Relaxed structures from a DFT study of Al substituting for Mo at the coincidence interface of tetragonal MoSi2(110) with Si-terminated 3C-SiC(111)

They can include metastable forms and reference structures, such as a clean host or a free molecule. Learned potentials proposed many of the starting structures, and made any amorphous part.

A periodic cell (AlC36Mo23Si84), relaxed in r2SCAN with the first 30 atoms held:
144
Lattice="9.0347 0 0 4.4959 7.8367 0 -0.4958 0.0552 24.0466" pbc="T T T"
Si 1.462 2.623 20.817
Si 4.448 2.596 20.824
Si 2.939 5.212 20.77
Si 4.48 7.847 20.835
Si 7.48 7.832 20.814
Si 10.461 7.825 20.773
Si 7.458 2.603 20.939
Si 5.952 5.205 20.933
Si 8.965 5.215 20.911
C 11.989 6.964 21.324
C 2.941 1.724 21.387
C 5.919 1.68 21.503
C 4.384 4.33 21.497
C 7.455 4.339 21.492
C 10.521 4.354 21.494
C 8.992 6.992 21.493
C 9.02 1.738 21.565
C 5.98 6.989 21.563
Si 11.907 6.914 23.203
Si 2.877 1.684 23.277
Si 9.576 2.962 23.502
Mo 2.838 4.301 23.549
Si 7.32 6.858 23.499
Mo 5.127 0.347 23.55
Mo 0.604 0.367 23.583
Si 7.329 1.659 23.645
Si 5.136 2.99 23.623
Si 5.071 5.556 23.643
Mo 7.377 4.29 23.733
Si 9.638 5.598 23.667
Si 2.198 0.984 1.696
Si 2.227 3.606 1.731
Si 4.474 7.532 1.704
Si 8.982 7.542 1.723
Si 6.711 0.961 1.762
Mo 4.461 2.301 1.779
Mo 8.99 2.298 1.811
Si 6.729 3.611 1.821
Si 4.424 4.912 1.766
Si 8.98 4.911 1.817
Mo 6.719 6.218 1.81
Mo 11.241 6.219 1.807
Mo 1.079 0.368 4.04
Mo 5.595 0.372 4.03
Si 3.338 1.678 3.999
Si 7.868 1.682 4.016
Si 5.57 2.971 4.009
Si 10.097 2.973 4.026
Si 5.597 5.605 4.024
Si 10.121 5.608 4.016
Si 7.825 6.896 4.014
Si 12.35 6.898 4.022
Mo 3.329 4.286 4.064
Mo 7.848 4.289 4.062
Si 6.706 1.046 6.243
Si 8.967 7.589 6.247
Si 2.188 1.038 6.275
Mo 4.46 2.345 6.282
Mo 8.968 2.35 6.3
Si 2.191 3.669 6.289
Si 6.726 3.663 6.286
Si 4.446 4.973 6.284
Si 8.964 4.976 6.296
Mo 6.71 6.281 6.297
Mo 11.214 6.295 6.309
Si 4.444 7.59 6.287
Si 3.262 1.776 8.492
Si 5.567 3.111 8.498
Mo 3.314 4.348 8.505
Mo 7.847 4.35 8.546
Mo 1.055 0.418 8.554
Al 5.568 0.455 8.615
Si 7.889 1.755 8.59
Si 10.072 3.034 8.584
Si 10.123 5.608 8.594
Si 5.591 5.664 8.568
Si 7.789 6.924 8.584
Si 12.372 6.911 8.587
Mo 4.472 2.37 10.576
Mo 11.191 6.367 10.733
Si 2.187 1.092 10.79
Mo 8.96 2.422 10.806
Si 2.227 3.692 10.788
Si 6.689 3.701 10.802
Si 4.444 5.005 10.759
Mo 6.708 6.318 10.79
Si 6.733 1.109 10.908
Si 8.933 7.654 10.929
Si 8.969 5.029 10.986
Si 4.449 7.622 11.037
Si 4.472 2.512 13.121
Si 1.379 2.506 13.221
Si 2.925 5.16 13.224
Si 6.024 5.189 13.23
Si 7.429 7.683 13.233
Si 10.493 7.703 13.246
Si 7.547 2.526 13.252
Si 8.976 5.117 13.318
Si 4.462 7.739 13.374
C 2.945 1.64 13.8
C 5.991 1.65 13.836
C 4.476 4.28 13.804
C 10.49 4.246 13.907
C 7.475 4.258 13.942
C 8.967 6.87 13.912
C 8.985 1.636 14.005
C 5.959 6.879 14.005
C 11.982 6.868 13.965
Si 2.955 1.67 15.723
Si 4.47 4.295 15.741
Si 5.984 1.675 15.758
Si 7.471 4.283 15.814
Si 10.482 4.277 15.792
Si 8.964 6.895 15.799
Si 11.979 6.894 15.837
Si 8.987 1.676 15.855
Si 5.966 6.899 15.854
C 1.475 0.816 16.448
C 4.463 0.815 16.384
C 2.967 3.41 16.381
C 5.963 3.417 16.425
C 4.457 6.022 16.447
C 10.465 6.02 16.431
C 7.474 0.808 16.452
C 8.976 3.425 16.467
C 7.471 6.02 16.469
Si 1.469 0.838 18.315
Si 4.464 0.833 18.279
Si 7.478 0.832 18.328
Si 2.958 3.438 18.277
Si 5.966 3.442 18.336
Si 10.463 6.046 18.307
Si 4.456 6.051 18.324
Si 8.964 3.448 18.353
Si 7.464 6.037 18.354
C 1.446 2.584 18.942
C 4.458 2.572 18.936
C 2.942 5.179 18.904
C 4.466 7.809 18.949
C 7.464 7.789 18.942
C 10.459 7.797 18.905
C 7.466 2.559 19.009
C 5.944 5.188 19.006
C 8.977 5.189 19.005

A slab (AlC36Mo23Si84, net moment 5.7 μB), relaxed in r2SCAN with the first 30 atoms held:
144
Lattice="9.0347 0 0 4.4959 7.8367 0 0 0 34.61" pbc="T T F"
Si 11.976 5.209 14.015
Si 10.463 7.821 14.015
Si 9.02 0.008 14.079
Si 4.449 2.593 14.068
Si 10.499 2.619 14.06
Si 7.482 7.828 14.06
Si 7.46 2.6 14.18
Si 5.953 5.201 14.18
Si 8.967 5.21 14.155
C 2.943 1.721 14.632
C 11.991 6.961 14.568
C 5.921 1.676 14.744
C 4.386 4.327 14.744
C 7.457 4.336 14.736
C 10.523 4.35 14.737
C 8.995 6.988 14.737
C 9.022 1.736 14.808
C 5.981 6.987 14.808
Si 11.908 6.913 16.448
Si 2.877 1.683 16.521
Si 9.576 2.962 16.745
Si 7.32 6.857 16.745
Mo 5.128 0.347 16.794
Mo 0.604 0.366 16.828
Mo 2.838 4.3 16.794
Si 7.329 1.659 16.888
Si 5.136 2.991 16.867
Si 5.072 5.556 16.888
Si 9.637 5.598 16.912
Mo 7.377 4.289 16.978
Al 8.975 1.73 4.778
Si 8.99 0.006 6.497
Si 4.47 2.604 6.511
Si 7.488 2.597 6.497
Si 10.474 2.597 6.484
Si 5.966 5.216 6.513
Si 8.972 5.21 6.506
Si 11.986 5.215 6.521
Si 7.458 7.827 6.496
Si 10.476 7.831 6.514
C 2.958 1.733 7.106
C 5.975 1.735 7.132
C 4.461 4.344 7.135
C 7.469 4.34 7.132
C 10.479 4.339 7.121
C 5.956 6.957 7.124
C 8.965 6.955 7.12
C 11.983 6.958 7.126
C 8.985 1.734 7.216
Si 2.957 1.73 9.006
Si 5.975 1.734 9.034
Si 4.462 4.343 9.039
Si 7.469 4.34 9.035
Si 10.473 4.338 9.024
Si 5.959 6.956 9.027
Si 8.962 6.952 9.025
Si 11.98 6.958 9.029
Si 8.983 1.734 9.06
C 4.461 0.861 9.643
C 2.951 3.466 9.646
C 10.469 6.08 9.645
C 1.464 0.86 9.662
C 7.478 0.859 9.674
C 5.969 3.473 9.684
C 8.97 3.477 9.688
C 4.455 6.087 9.662
C 7.46 6.078 9.673
Si 1.464 0.861 11.545
Si 4.463 0.858 11.533
Si 2.951 3.469 11.534
Si 10.466 6.079 11.537
Si 7.48 0.859 11.562
Si 5.97 3.474 11.589
Si 8.961 3.477 11.585
Si 4.456 6.088 11.557
Si 7.458 6.069 11.579
C 11.978 5.209 12.139
C 10.463 7.822 12.142
C 4.457 2.598 12.178
C 7.468 2.582 12.245
C 10.475 2.605 12.178
C 5.942 5.218 12.242
C 8.975 5.217 12.229
C 7.459 7.814 12.178
C 13.499 7.835 12.185
Si 1.711 1.008 18.998
Si 10.774 3.627 19.025
Si 8.493 7.566 19.027
Si 13.023 7.559 19.004
Si 6.228 0.986 19.061
Mo 3.976 2.32 19.075
Mo 8.501 2.323 19.102
Si 6.242 3.633 19.12
Si 3.939 4.936 19.063
Si 8.491 4.935 19.116
Mo 6.23 6.243 19.101
Mo 10.753 6.245 19.102
Mo 0.603 0.362 21.335
Mo 5.116 0.368 21.344
Si 2.861 1.675 21.308
Si 7.387 1.678 21.325
Si 5.089 2.965 21.32
Si 9.617 2.969 21.327
Mo 2.846 4.28 21.344
Si 5.113 5.598 21.323
Si 9.641 5.601 21.315
Si 7.347 6.892 21.326
Si 11.87 6.893 21.324
Mo 7.362 4.288 21.357
Si 1.717 1.019 23.578
Si 6.245 1.019 23.603
Mo 3.981 2.324 23.596
Mo 8.501 2.325 23.586
Si 6.245 3.629 23.589
Si 10.755 3.631 23.605
Si 3.964 4.93 23.584
Si 8.491 4.93 23.589
Mo 6.231 6.244 23.612
Mo 10.75 6.245 23.596
Si 8.497 7.556 23.586
Si 13.01 7.559 23.582
Mo 0.599 0.369 25.835
Mo 7.367 4.281 25.835
Mo 5.139 0.378 25.853
Si 2.867 1.678 25.857
Si 7.415 1.696 25.914
Si 5.095 2.971 25.858
Si 9.586 2.954 25.913
Mo 2.827 4.273 25.853
Si 5.113 5.596 25.879
Si 9.634 5.6 25.859
Si 7.348 6.891 25.878
Si 11.864 6.889 25.857
Mo 3.981 2.325 28.014
Mo 6.232 6.241 28.019
Mo 10.75 6.245 28.015
Si 1.721 0.982 28.063
Si 6.213 1.003 28.116
Si 6.245 3.663 28.062
Si 10.785 3.651 28.116
Si 3.931 4.911 28.134
Si 8.461 4.947 28.063
Si 13.039 7.538 28.062
Si 8.532 7.576 28.134

A slab (AlC36Mo23Si84, net moment 8.6 μB), relaxed in r2SCAN with the first 30 atoms held:
144
Lattice="9.0347 0 0 4.4959 7.8367 0 0 0 34.61" pbc="T T F"
Si 11.976 5.209 14.015
Si 10.463 7.821 14.015
Si 9.02 0.008 14.079
Si 4.449 2.593 14.068
Si 10.499 2.619 14.06
Si 7.482 7.828 14.06
Si 7.46 2.6 14.18
Si 5.953 5.201 14.18
Si 8.967 5.21 14.155
C 2.943 1.721 14.632
C 11.991 6.961 14.568
C 5.921 1.676 14.744
C 4.386 4.327 14.744
C 7.457 4.336 14.736
C 10.523 4.35 14.737
C 8.995 6.988 14.737
C 9.022 1.736 14.808
C 5.981 6.987 14.808
Si 11.908 6.913 16.448
Si 2.877 1.683 16.521
Si 9.576 2.962 16.745
Si 7.32 6.857 16.745
Mo 5.128 0.347 16.794
Mo 0.604 0.366 16.828
Mo 2.838 4.3 16.794
Si 7.329 1.659 16.888
Si 5.136 2.991 16.867
Si 5.072 5.556 16.888
Si 9.637 5.598 16.912
Mo 7.377 4.289 16.978
Si 4.469 2.605 6.506
Si 7.476 2.604 6.509
Si 10.484 2.603 6.498
Si 5.964 5.213 6.509
Si 8.971 5.212 6.506
Si 11.987 5.212 6.515
Si 7.46 7.823 6.498
Si 10.472 7.828 6.515
Si 13.486 7.827 6.512
C 2.959 1.73 7.111
C 5.972 1.733 7.138
C 8.983 1.733 7.133
C 4.46 4.343 7.138
C 7.469 4.342 7.14
C 10.478 4.34 7.129
C 5.958 6.954 7.133
C 8.965 6.954 7.129
C 11.98 6.955 7.133
Si 2.959 1.73 9.01
Si 5.972 1.734 9.038
Si 8.982 1.734 9.032
Si 4.462 4.342 9.038
Si 7.467 4.341 9.04
Si 10.474 4.339 9.029
Si 5.959 6.953 9.032
Si 8.961 6.951 9.029
Si 11.979 6.955 9.033
C 4.46 0.86 9.647
C 2.951 3.466 9.647
C 10.469 6.08 9.649
C 1.459 0.862 9.651
C 7.481 0.861 9.663
C 5.968 3.473 9.685
C 8.97 3.472 9.678
C 4.455 6.086 9.663
C 7.46 6.077 9.678
Si 1.461 0.863 11.542
Si 4.463 0.858 11.535
Si 2.951 3.469 11.535
Si 10.466 6.078 11.539
Si 7.483 0.861 11.558
Si 5.969 3.474 11.591
Si 8.961 3.474 11.582
Si 4.456 6.087 11.558
Si 7.458 6.069 11.582
C 11.978 5.209 12.14
C 10.464 7.823 12.14
C 4.457 2.598 12.178
C 7.468 2.582 12.243
C 10.475 2.604 12.176
C 5.941 5.218 12.243
C 8.975 5.215 12.227
C 7.457 7.815 12.176
C 13.498 7.835 12.183
Si 1.709 1.006 18.996
Si 10.774 3.627 19.022
Si 8.491 7.565 19.024
Si 13.023 7.559 19.001
Si 6.224 0.984 19.058
Mo 3.975 2.319 19.082
Mo 8.5 2.322 19.106
Si 6.242 3.634 19.118
Si 3.939 4.936 19.06
Si 8.488 4.934 19.115
Mo 6.229 6.243 19.108
Mo 10.751 6.244 19.108
Mo 5.112 0.365 21.348
Si 2.861 1.673 21.31
Si 7.384 1.675 21.309
Si 5.086 2.965 21.321
Si 9.618 2.968 21.311
Mo 2.849 4.281 21.348
Si 5.114 5.599 21.323
Si 9.639 5.602 21.317
Si 7.344 6.891 21.325
Si 11.869 6.89 21.326
Mo 0.601 0.362 21.352
Mo 7.362 4.285 21.37
Si 1.719 1.011 23.586
Si 6.226 1.008 23.567
Mo 3.979 2.323 23.612
Mo 8.498 2.324 23.589
Si 6.24 3.635 23.596
Si 10.771 3.64 23.569
Si 3.966 4.931 23.593
Si 8.485 4.935 23.596
Mo 6.229 6.242 23.634
Mo 10.748 6.243 23.612
Si 8.492 7.553 23.595
Si 13.013 7.552 23.59
Si 7.366 1.668 25.761
Si 9.63 2.979 25.761
Mo 0.583 0.391 25.885
Mo 5.136 0.377 25.858
Si 2.869 1.676 25.884
Si 5.09 2.971 25.884
Mo 2.825 4.272 25.857
Mo 7.378 4.257 25.885
Si 5.114 5.597 25.884
Si 9.632 5.602 25.886
Si 7.343 6.888 25.884
Si 11.861 6.884 25.884
Mo 3.979 2.324 28.034
Al 8.498 2.324 27.997
Mo 6.229 6.241 28.029
Mo 10.746 6.243 28.035
Si 6.179 0.982 28.147
Si 10.815 3.667 28.145
Si 1.793 0.925 28.16
Si 6.166 3.72 28.158
Si 3.935 4.914 28.152
Si 8.446 5.04 28.16
Si 13.047 7.444 28.159
Si 8.521 7.571 28.152
